compound, system, method, remark, result
bare W(110) surface, "reaction [C4H7O]* + MoF6 → F* + [C4H7O]MoF5* at a full inhibitor layer of butanal (bound by butanal → C4H7O* + ½ H2; 4.0 per nm²), A = 1.48 nm² per cell", optB88-vdW//r2SCAN+rVV10, not checked against measurements, reaction energy (from the separated reactants to the adsorbed products) -1.37 eV
pristine (100) surface of TiN, "reaction [C2H4S2]H* + Ru(EtCp)2 → [C2H4S2]Ru(EtCp)* + EtCpH (Ru(EtCp)2 = bis(ethylcyclopentadienyl)ruthenium) at a full inhibitor layer of 1,2-ethanedithiol (bound by ethanedithiol → C2H5S2* + ½ H2; 3.4 per nm²), A = 1.78 nm² per cell", rev-vdW-DF2//r2SCAN+rVV10, not checked against measurements; other bonds change too; the reference layer relaxed to a lower form, reaction energy (from the separated reactants to the adsorbed products) 0.57 eV; reaction energy (from the separated reactants to the separated products) 0.31 eV
"amorphous MoO3 with an OH density of 4.1 nm⁻², as a model of native Mo oxide", "reaction O-[C4H12NSi]* + Hf(NMe2)4 → O-Hf(NMe2)3* + [C4H12NSi]NMe2 (Hf(NMe2)4 = tetrakis(dimethylamido)hafnium) at a full inhibitor layer of bis(dimethylamino)dimethylsilane (bound by SiMe2(NMe2)2 + H* → SiC4H12N* + C2H7N; 2.0 per nm²), less one molecule per cell,, A = 1.46 nm² per cell", rev-vdW-DF2//r2SCAN+rVV10, "not checked against measurements; its electronic state is in doubt; may be too low, as electrons probably enter the slab's coarsely sampled conduction band; one patch of a glass that a learned potential made", reaction energy (from the separated reactants to the adsorbed products) -0.91 eV
amorphous WO3 with 4.1 OH/nm² (model of the native oxide on W), "reaction O-[C6H11]* + HfCl4 → O-HfCl3* + [C6H11]Cl at a full inhibitor layer of 3-hexyne (bound by hexyne + H* → C6H11*; 2.7 per nm²), less one molecule per cell,, A = 1.46 nm² per cell", r2SCAN+rVV10, not checked against measurements; one patch of a glass that a learned potential made; other bonds change too, reaction energy (from the separated reactants to the adsorbed products) -0.92 eV; reaction energy (from the separated reactants to the separated products) -0.33 eV
bare Cu(111) surface, "reaction [C4H3S]* + Ru(tmm)(CO)3 → [C4H3S]Ru(tmm)(CO)2* + CO (Ru(tmm)(CO)3 = tricarbonyl(trimethylenemethane)ruthenium) at a full inhibitor layer of thiophene (bound by thiophene → C4H3S* + ½ H2; 4.7 per nm²), A = 1.48 nm² per cell", r2SCAN+rVV10, not checked against measurements; other bonds change too, reaction energy (from the separated reactants to the separated products) 1.54 eV
β-Si3N4(0001) with 6.0 OH and 6.0 NH per nm², "reaction O-H* + Ru(C6H6)(chd) → O-Ru(chd)(C6H6·H)* (Ru(C6H6)(chd) = (benzene)(1,3-cyclohexadiene)ruthenium), 1.50 nm² cell", rev-vdW-DF2//r2SCAN+rVV10, not checked against measurements; the slab has a lower form, reaction energy (from the separated reactants to the adsorbed products) 0.39 eV
amorphous SiO2 film surface with an areal OH density of 4.1/nm², "reaction [C8H18O3P]* + Ru(tmm)(CO)3 → [C8H18O3P]Ru(tmm)(CO)2* + CO (Ru(tmm)(CO)3 = tricarbonyl(trimethylenemethane)ruthenium) at a full inhibitor layer of octylphosphonic acid (bound by OctPO3H2 + OH* → PC8H18O3* + H2O; 4.1 per nm²), less one molecule per cell,, A = 1.45 nm² per cell", HSE06-D3(BJ)//r2SCAN+rVV10, not checked against measurements; one patch of a glass that a learned potential made; the reference layer relaxed to a lower form; the slab has a lower form, reaction energy (from the separated reactants to the adsorbed products) 1.69 eV
amorphous HfO2 with 6.7 OH per nm², "reaction O-[C3H9Si]* + ZrCp(NMe2)3 → O-Zr(C5H5)(NMe2)2* + [C3H9Si]NMe2 (ZrCp(NMe2)3 = (cyclopentadienyl)tris(dimethylamido)zirconium) at a full inhibitor layer of (dimethylamino)trimethylsilane (bound by SiMe3(NMe2) + H* → SiC3H9* + C2H7N; 2.5 per nm²), less one molecule per cell,, 1.19 nm² cell", ωB97M-V//r2SCAN+rVV10, not checked against measurements; one patch of a glass that a learned potential made, reaction energy (from the separated reactants to the adsorbed products) -1.52 eV; reaction energy (from the separated reactants to the separated products) -0.78 eV
bare Ru(0001) surface, "reaction HfCp(NMe2)3 → Hf(C5H5)(NMe2)2* + NMe2* (HfCp(NMe2)3 = (cyclopentadienyl)tris(dimethylamido)hafnium) at a full inhibitor layer of butyl(dimethylamino)dimethylsilane (bound by SiMe2(nBu)(NMe2) → SiC8H20N* + ½ H2; 1.9 per nm²), A = 1.57 nm² per cell", r2SCAN+rVV10, "not checked against measurements; a product has no bond to the surface, and might desorb; other bonds change too; the inhibitors move aside, over an unknown barrier", reaction energy (from the separated reactants to the adsorbed products) 0.70 eV
"Si(110), with one H on each top Si atom", "reaction Si-H* + Si3H8 → Si-SiH3* + SiH3(SiH3), 1.25 nm² cell", ωB97M-V//r2SCAN+rVV10 with a CCSD(T) cluster correction, not checked against measurements, reaction energy (from the separated reactants to the adsorbed products) -0.43 eV; reaction energy (from the separated reactants to the separated products) -0.20 eV; desorption energy of the gaseous product 0.24 eV
"dimerized (100) face of Si0.5Ge0.5 (2×1 reconstruction, every dimer atom singly H-terminated)", "reaction Si-H* + B2H6 → Si-B2H5* + H2, A = 1.22 nm² per cell", optB88-vdW//r2SCAN+rVV10, not checked against measurements; one random arrangement of the alloy, reaction energy (from the separated reactants to the adsorbed products) -0.15 eV; reaction energy (from the separated reactants to the separated products) -0.09 eV; desorption energy of the gaseous product 0.07 eV
2×1-reconstructed Ge(100) with both atoms of each dimer terminated by one H apiece, "reaction Mo(CO)6 → Mo(CO)5* + CO, A = 1.28 nm² per cell", optB88-vdW//r2SCAN+rVV10, not checked against measurements, reaction energy (from the separated reactants to the adsorbed products) 0.33 eV; reaction energy (from the separated reactants to the separated products) 0.41 eV; desorption energy of the gaseous product 0.08 eV
"(0001) surface of wurtzite CoO bearing 5.7 bridging OH groups per square nanometre, representing cobalt native oxide", "reaction HfCp2Me2 → Hf(C5H5)2Me* + Me* (HfCp2Me2 = bis(cyclopentadienyl)dimethylhafnium), A = 1.40 nm² per cell", r2SCAN+rVV10, not checked against measurements, "reaction energy (from the separated reactants to the adsorbed products, with the surface annealed) -1.56 eV"
"bare cubic TaN(100), distorted", "reaction Ru(chd)(CO)3 → C9H7O3Ru* + H* (by C-H scission, on the surface's metal atoms; Ru(chd)(CO)3 = tricarbonyl(1,3-cyclohexadiene)ruthenium), 1.54 nm² cell", RPBE//r2SCAN+rVV10, not checked against measurements; a structure isn't fully relaxed; its electronic state is in doubt; other bonds change too; the ideal slab's distortion is peculiar to this cell, reaction energy (from the separated reactants to the adsorbed products) 0.01 eV
hydroxylated wurtzite ZnO(0001) (5.6 bridging OH/nm²), "reaction O-[C3H9Si]* + HfCl4 → O-HfCl3* + [C3H9Si]Cl at a full inhibitor layer of (dimethylamino)trimethylsilane (bound by SiMe3(NMe2) + H* → SiC3H9* + C2H7N; 2.8 per nm²), less one molecule per cell,, A = 1.44 nm² per cell", ωB97M-V//r2SCAN+rVV10, not checked against measurements; other bonds change too; the polar slab has an unscreened field, reaction energy (from the separated reactants to the adsorbed products) -1.71 eV; reaction energy (from the separated reactants to the separated products) -1.52 eV
disordered RuO2 on Ru(0001) with an OH density of 3.8 nm⁻² (ruthenium native-oxide model), "reaction RuCp2 → Ru(C5H5)* + C5H5* (RuCp2 = bis(cyclopentadienyl)ruthenium), A = 1.57 nm² per cell", RPBE//r2SCAN+rVV10, not checked against measurements; its electronic state is in doubt; one patch of a glass that a learned potential made, "reaction energy (from the separated reactants to the adsorbed products, with the surface annealed) 2.05 eV"
amorphous Ta2O5 with 4.7 OH/nm² after Ru(chd)(CO)3 → Ru(chd)(CO)2* + CO, "reaction Ru(chd)(CO)2* + H2 → Ru(chd)(CO)(H2)* + CO, A = 1.27 nm² per cell", ωB97M-V//r2SCAN+rVV10, not checked against measurements; one patch of a glass that a learned potential made; the precursor's own reaction is doubtful; the slab has a lower form, reaction energy (from the separated reactants to the adsorbed products) 0.74 eV; reaction energy (from the separated reactants to the separated products) 1.10 eV; desorption energy of the gaseous product 0.36 eV
bare Co(0001) surface, "reaction Ru(acac)3 → C15H20O6Ru* + H* (by C-H scission; Ru(acac)3 = tris(acetylacetonato)ruthenium), A = 1.47 nm² per cell", RPBE//r2SCAN+rVV10, not checked against measurements, reaction energy (from the separated reactants to the adsorbed products) 2.65 eV
bare Mo(110) surface, "reaction C8H17S* → C8H17* + S* at a full inhibitor layer of 1-octanethiol (bound by OctSH → C8H17S* + ½ H2; 5.9 per nm²), A = 1.54 nm² per cell", rev-vdW-DF2//r2SCAN+rVV10, r2SCAN+rVV10 missed its lab check on layers' densities and losses; the products may lie far above their lowest places, reaction energy (to the adsorbed products) 0.18 eV
rutile SnO2(110) with 4.7 nm⁻² terminal OH and 4.7 nm⁻² bridging OH, "reaction Ru(tmm)(CO)3 → Ru(tmm)(CO)2* + CO (Ru(tmm)(CO)3 = tricarbonyl(trimethylenemethane)ruthenium), A = 1.29 nm² per cell", rev-vdW-DF2//r2SCAN+rVV10, not checked against measurements; sensitive to the slab's thickness, reaction energy (from the separated reactants to the adsorbed products) 0.73 eV; reaction energy (from the separated reactants to the separated products) 0.91 eV; desorption energy of the gaseous product 0.19 eV
bare Pt(111) surface, "reaction Ru(cymene)(chd) → Ru(chd)* + cymene* (Ru(cymene)(chd) = (1,3-cyclohexadiene)(p-cymene)ruthenium), A = 1.07 nm² per cell", r2SCAN+rVV10, not checked against measurements; its electronic state is in doubt, reaction energy (from the separated reactants to the adsorbed products) -3.70 eV
"NH2/OH/NH-terminated amorphous Si2N2O (1.7, 3.4 and 3.4 groups/nm², respectively)", "reaction O-[C3H9Si]* + Hf(NMe2)4 → O-Hf(NMe2)3* + [C3H9Si]NMe2 (Hf(NMe2)4 = tetrakis(dimethylamido)hafnium) at a full inhibitor layer of (dimethylamino)trimethylsilane (bound by SiMe3(NMe2) + H* → SiC3H9* + C2H7N; 2.5 per nm²), A = 1.18 nm² per cell", HSE06-D3(BJ)//r2SCAN+rVV10, not checked against measurements; its edge-sharing tetrahedra may be unusually reactive; one patch of a glass that a learned potential made; the slab has a lower form, reaction energy (from the separated reactants to the adsorbed products) 1.49 eV; reaction energy (from the separated reactants to the separated products) -0.29 eV
amorphous InGaZnO4 film surface with an areal OH density of 6.9/nm², "reaction MoF6 → MoF5* + F* (with one of the surface's O pulled off it and onto the Mo), A = 1.16 nm² per cell", r2SCAN+rVV10, not checked against measurements; one patch of a glass that a learned potential made; other bonds change too; the slab has a lower form, reaction energy (from the separated reactants to the adsorbed products) -2.28 eV